First-principles data

Mg4Ta3TiN8 [R-3m], neutral Ta vacancy, 32-atom cell by HSE06 hybrid DFT → density of states within about 0.4 eV of the Fermi level 0.094 states/eV per atom
K2PtCl6-type HfRb2Cl6, Sc_Hf center, sublattice concentration 1/4 by HSE06 hybrid DFT → calculated widest gap near the Fermi level 5.202 eV, calculated gap between filled and empty levels 0.000 eV, largest spin moment on one atom 0.117 μB
Zn4S3Se [Cm], Br substituting for S (site 1 of 6), 1 in 12 by r2SCAN+D3(BJ) (remark: doubtful: it includes the strain energy of another functional's geometry) → substitution energy 2.4 eV
WC-type MoC, Co_Mo center, sublattice concentration 1/18 by r2SCAN meta-GGA → lattice constant a 2.904 Å, lattice constant c 2.803 Å, mean distance from the doped site to its 6 nearest neighbours 2.182 Å, change in volume per atom -0.999 %
HgLiRbF6 [P312, #149], Hg_i^{×} center, supercell of 27 atoms by r2SCAN meta-GGA → largest shift of a host atom 0.354 Å
NiRh4 [I4/mmm, #139], C_i^{×} center, supercell of 25 atoms by r2SCAN meta-GGA → largest shift of a host atom 0.179 Å
Sr2RbO6I [R-3, #148], Se_I center, sublattice concentration 1/4 by r2SCAN+D3(BJ)-ATM → net spin moment of the cell 1 μB, largest spin moment on one atom 0.158 μB
WZn2O4 [C2/c, #15] by SOGGA (remark: doubtful: it includes the strain energy of another functional's geometry) → formation energy -1.6 eV/atom
Cu2AgPS4 [I-42m, #121], Mn_Cu center, sublattice concentration 1/8 by r2SCAN+rVV10 → net spin moment of the cell 4 μB, largest spin moment on one atom 3.721 μB
IrSr2 [Fm-3m, #225], (110)-oriented surface, film 7.6 angstroms in thickness by rev-vdW-DF2 → density of states within about 0.2 eV of the Fermi level 0.847 states/eV per atom
PtAg2 [P-3m1], (10-11) surface, 9.2 Å film by DFT (PBEsol) → surface energy 1.6 J/m2
RuI3 [P63/mcm], Fe substituting for Ru, 1 in 6 by r2SCAN meta-GGA (remark: doubtful: the cells may be in different spin or electronic states, so their differences needn't come from the stated change) → density of states within about 0.4 eV of the Fermi level 0.636 states/eV per atom
α-cristobalite BeF2, (001)-oriented surface, film 8.3 angstroms in thickness by HSE06 hybrid DFT → electron affinity 2.0 eV
Bi2Sb2STe5 [Cm, #8], As_Te center (site 5 of 5), sublattice concentration 1/15 by DFT-LDA (remark: doubtful: it includes the strain energy of another functional's geometry) → substitution energy 0.6 eV
Y2MgGeO6 [R-3, #148] by DFT (PBEsol) → elastic constant C33 240.6 GPa, elastic constant C44 51.74 GPa, Poisson's ratio (Hill average) 0.301, longitudinal speed of sound in a polycrystal 6.272 km/s, transverse speed of sound in a polycrystal 3.347 km/s, elastic Debye temperature 501.6 K
VAlO4 [Cmcm, #63], (110)-oriented surface, film 4.5 angstroms in thickness by HSE06 hybrid DFT → electron affinity 5.7 eV
NaK3H4S4 [P1, #1] by DD-r2SCANH → calculated band gap 6.1 eV
RuN2 [Pnnm], Li substituting for Ru, 1 in 8 by DFT (PBEsol) → density of states within about 0.4 eV of the Fermi level 0.438 states/eV per atom
Co2AgCu [R3m], (11-20) surface, 5.2 Å film by DFT (PBEsol) → work function 4.4 eV
Sn2PbS2Se [P2_1, #4] by DFT (PBEsol) → lattice constant a 5.972 Å, lattice constant b 5.944 Å, lattice constant c 9.280 Å
Al6CuNi2Rh3 [C2/m, #12], Pd_Rh center (site 1 of 2), sublattice concentration 1/9 by DFT (PBEsol) → density of states within about 0.4 eV of the Fermi level 0.442 states/eV per atom
AlNaF4 [Cmcm, #63], (110)-oriented surface, film 3.5 angstroms in thickness by vdW-DF2 (remark: doubtful: it includes the strain energy of another functional's geometry) → surface energy 0.5 J/m2
HfPdGa2 [Pnma] by r2SCAN meta-GGA → formation energy -0.6 eV/atom
Ti2La2O7 [C2/m, #12] by vdW-DF-cx (remark: doubtful: it includes the strain energy of another functional's geometry) → formation energy -3.5 eV/atom